| formula | symmetry | experiment | method | theoretical energy band gap [eV] |
|---|---|---|---|---|
| Rb3K3TeS2Se3 | No. 146 | - | DFT (r2SCAN) | 1.14 |
| MgLu2SiO6 | No. 148 | - | BEEF-vdW | 5.07 |
| Cu3Cd | No. 221 | - | optB88-vdW | 0.00 |
| NaInS2 | P3m1 | NaInS2 (R-3m): band gap = 2.3 eV | WC | 1.69 |